Computed values

At the DFT-PBE level, the (0001) face of hexagonal Nb₃Te₄ in P6₃/m, hexagonal (5.5 Å slab) shows an E_vac − EF of 4.5 eV.

At the DFT-PBE level, the (110) face of β-CoAl (5.9 Å slab) shows an E_vac − EF of 4.8 eV.

At the DFT-PBE level, the (10-10) surface of Mn3Ir in P63/mmc (8.9 Å film) (remark: doubtful) shows an E_vac − EF of 4.8 eV.

According to DFT-r2SCAN, the (10-10) face of hexagonal Sc₂Al in P6₃/mmc, hexagonal (12.6 Å slab) has an E_vac − EF of 3.7 eV.

According to BLYP, a S atom occupying a P lattice site (S_P) in a sheet of AgBiPCl (25% S-doped, at an in-plane biaxial strain of +1%) (remark: doubtful) has an E_vac − EF of 3.6 eV.

At the rev-vdW-DF2 level, the (110) face of tetragonal RuPdZnPb in P4mm, tetragonal (11.4 Å slab) shows an E_vac − EF of 4.6 eV.

At the DFT-PBEsol level, the (101) surface of theta-Al2Cu in I4/mcm (9.4 Å film) shows an E_vac − EF of 4.6 eV.

According to DFT-PBEsol, the (111) face of Cu3Au-type MnPt₃ (11.2 Å slab) has an E_vac − EF of 5.3 eV.

According to DFT-PBEsol, the (001) face of monoclinic Ti₂GeSi₃ in P2/c, monoclinic (8.6 Å slab) has an E_vac − EF of 3.9 eV.

According to DFT (LDA), a sheet of monoclinic TiSnSe₄ in C2/m, monoclinic (1 layer thick) has an E_vac − EF of 5.8 eV.

According to DFT-r2SCAN, the (111) face of cubic Pd₃In in Pm-3m, cubic (4.5 Å slab) has an E_vac − EF of 4.8 eV.

According to DFT-PBE, the (110) face of orthorhombic FeCo₂Pt in Pmmm, orthorhombic (8.4 Å slab) has an E_vac − EF of 4.8 eV.

According to DFT-r2SCAN, the (010) face of monoclinic Ag₂Ni₃Sn₂ in Cm, monoclinic (8.0 Å slab) has an E_vac − EF of 4.5 eV.

According to DFT (LDA), the (110) surface of B2 HfRu in Pm-3m (13.6 Å film) has an E_vac − EF of 4.5 eV.

At the DFT-PBE level, the (100) surface of NiZnSn8 in C222 (6.5 Å film) shows an E_vac − EF of 4.0 eV.

At the DFT-PBE level, the (010) surface of ZrTiN in Cmmm (15.4 Å film) shows an E_vac − EF of 3.3 eV.

At the DFT-PBEsol level, the (010) face of orthorhombic BaSrBi in Imm2, orthorhombic (5.3 Å slab) shows an E_vac − EF of 2.1 eV.

According to DFT-PBEsol, the (001) face of orthorhombic ZrPtSi in Pnma, orthorhombic (15.1 Å slab) has an E_vac − EF of 3.9 eV.

At the PW91 level, the (001) surface of CoNiGeSi in P21/m (17.8 Å film) shows an E_vac − EF of 4.5 eV.

According to rVV10, the (100) face of orthorhombic TiSi in Cmmm, orthorhombic (3.6 Å slab) has an E_vac − EF of 3.9 eV.

At the revPBE level, a (111) film of Al (≈9 Å thick, Al → In substitution at the outermost Al sites) shows an E_vac − EF of 3.6 eV.

At the DFT-PBEsol level, the (010) face of orthorhombic ZrTiSi₂ in Pmn2₁, orthorhombic (20.3 Å slab) shows an E_vac − EF of 2.1 eV.

According to DFT-PBEsol, the (100) surface of Ni2GeSi in P21 (4.6 Å film) has an E_vac − EF of 4.6 eV.

According to AM05, the (100) face of tetragonal NiZrP₂ in P4/nmm, tetragonal (7.2 Å slab) has an E_vac − EF of 4.3 eV.